First-principles data

Within r2SCAN meta-GGA, C15 TiCo2 [Fd-3m] is found to have a lowest optical-branch frequency at the BZ center (negative for an imaginary mode) of 14.70 cm-1.
Within PET-OMat-S (machine-learned potential), Ge1 Hf2 O8 Si1 [No. 35] is found to have a lowest optical-branch frequency at the BZ center (negative for an imaginary mode) of 76.81 cm-1.
InGa3S4 [P3m1] was studied in PET-MAD-S 1.6+D3(BJ) (machine-learned potential), where its lowest optical-branch frequency at the BZ center (negative for an imaginary mode) equals 23.36 cm-1.
the Pt-Co-Al compound PtCoAl2 [No. 225] was studied in DFT (PBEsol), where its lowest optical-branch frequency at the BZ center (negative for an imaginary mode) equals 165.4 cm-1.
Within rVV10, B1 N1 [No. 187] is found to have a lowest optical-branch frequency at the BZ center (negative for an imaginary mode) of 47.02 cm-1.
A 2D slab of Bi1 Ge1 Sb1 Se4 was studied in DFT (PBEsol), where its lowest optical-branch frequency at the BZ center (negative for an imaginary mode) equals 33.89 cm-1.
Measurements on unstrained AlN (P63mc) find an electronic permittivity of 4.6. Within r2SCAN meta-GGA, wurtzite AlN [No. 186] (biaxially strained by +3.6% in the (0001) plane, cell otherwise fixed) is found to have a lowest optical-branch frequency at the BZ center (negative for an imaginary mode) of 255.1 cm-1 and an average high-frequency dielectric constant of 4.331.
zirconium tungsten carbide (ZrWC2) [No. 187] (-2% equibiaxial strain in (0001)) was studied in DFT (PBEsol), where its lowest optical-branch frequency at the BZ center (negative for an imaginary mode) equals 150.2 cm-1.